r²SCAN run on monoclinic WAl₄ in Cm, no. 8 finished: mean on site force constant (W) = 276 N/m, mean on site force constant (Al) = 130 N/m
r²SCAN run on cubic Mg₈Pt₄B in Fd3̄m, no. 227 finished: mean on site force constant (Mg) = 79 N/m, mean on site force constant (Pt) = 130 N/m, mean on site force constant (B) = 153 N/m
r2SCAN+rVV10 run on P-phase Cu₂MoS₄ finished: mean on site force constant (Cu) = 107 N/m, mean on site force constant (Mo) = 482 N/m, mean on site force constant (S) = 167 N/m
r²SCAN run on hexagonal Er₃NiGaS₇ in P6₃, no. 173 finished: mean on site force constant (Er) = 120 N/m, mean on site force constant (Ni) = 92 N/m, mean on site force constant (Ga) = 205 N/m, mean on site force constant (S) = 129 N/m
r²SCAN run on monoclinic BaLaAgO₃ in P2₁/m, no. 11 finished: mean on site force constant (Ag) = 143 N/m, mean on site force constant (Ba) = 103 N/m, mean on site force constant (La) = 178 N/m, mean on site force constant (O) = 117 N/m
r²SCAN run on D022 TaPd₃ finished: mean on site force constant (Ta) = 144 N/m, mean on site force constant (Pd) = 160 N/m
r²SCAN run on tetragonal AgBS₂ in I4̄2d, no. 122 finished: mean on site force constant (Ag) = 54 N/m, mean on site force constant (B) = 198 N/m, mean on site force constant (S) = 198 N/m
r²SCAN run on orthorhombic YAl₂N₃ in Cmc2₁, no. 36 finished: mean on site force constant (Y) = 226 N/m, mean on site force constant (Al) = 339 N/m, mean on site force constant (N) = 280 N/m
r²SCAN run on BaPt2O6 in P-31m finished: mean on site force constant (Ba) = 68 N/m, mean on site force constant (Pt) = 682 N/m, mean on site force constant (O) = 214 N/m
r²SCAN run on triclinic ordered Hf₀.₈₇₅Zr₀.₁₂₅O₂ in P1̄, no. 2 finished: mean on site force constant (Hf) = 378 N/m, mean on site force constant (Zr) = 371 N/m, mean on site force constant (O) = 229 N/m
r²SCAN run on monoclinic TbCl₂F in C2/c, no. 15 finished: mean on site force constant (Tb) = 182 N/m, mean on site force constant (Cl) = 75 N/m, mean on site force constant (F) = 102 N/m
r²SCAN run on orthorhombic ZnSiN₂ in Pna2₁, no. 33 finished: mean on site force constant (Zn) = 166 N/m, mean on site force constant (Si) = 552 N/m, mean on site force constant (N) = 378 N/m